{"compound": "NiIr", "space_group": "Pnma", "method": "DFT (r2SCAN)", "ρ × λ (worst axis) [×10⁻¹⁶ Ω m²]": 13.3, "degree of transport spin polarisation [%]": 4}
{"compound": "NbFePd14", "space_group": "P4/mmm", "method": "DFT (r2SCAN)", "ρ × λ (worst axis) [×10⁻¹⁶ Ω m²]": 14.5, "degree of transport spin polarisation [%]": 4}
{"compound": "LaGaGe", "space_group": "Cc", "method": "DFT (r2SCAN)", "ρ × λ (worst axis) [×10⁻¹⁶ Ω m²]": 63.3}
{"compound": "NiRuRh6", "space_group": "P4/mmm", "method": "DFT (r2SCAN)", "ρ × λ (worst axis) [×10⁻¹⁶ Ω m²]": 8.22}
{"compound": "YRhBN", "space_group": "P4/nmm", "method": "DFT (r2SCAN)", "ρ × λ (worst axis) [×10⁻¹⁶ Ω m²]": 27.4}
{"compound": "La2AuZn7", "space_group": "P-4m2", "method": "DFT (r2SCAN)", "ρ × λ (worst axis) [×10⁻¹⁶ Ω m²]": 19.5}
{"compound": "Zr2Fe2Ga", "space_group": "P4/mbm", "method": "DFT (r2SCAN)", "ρ × λ (worst axis) [×10⁻¹⁶ Ω m²]": 16.3, "degree of transport spin polarisation [%]": 24}
{"compound": "Sc2AgAu2", "space_group": "P4/mbm", "method": "DFT (r2SCAN)", "ρ × λ (worst axis) [×10⁻¹⁶ Ω m²]": 16.7}
{"compound": "Ba7Au4P", "space_group": "Cm", "method": "DFT (r2SCAN)", "ρ × λ (worst axis) [×10⁻¹⁶ Ω m²]": 86.4}
{"compound": "Ba4Sr4Ca5", "space_group": "I4/m", "method": "DFT (r2SCAN)", "ρ × λ (worst axis) [×10⁻¹⁶ Ω m²]": 98.7, "degree of transport spin polarisation [%]": 51}
{"compound": "Hf3IrCu2Al3", "space_group": "P-62m", "method": "DFT (r2SCAN)", "ρ × λ (worst axis) [×10⁻¹⁶ Ω m²]": 22.3}
{"compound": "Mn2Rh3Pt3", "space_group": "Pmmm", "method": "DFT (r2SCAN)", "ρ × λ (worst axis) [×10⁻¹⁶ Ω m²]": 11.8}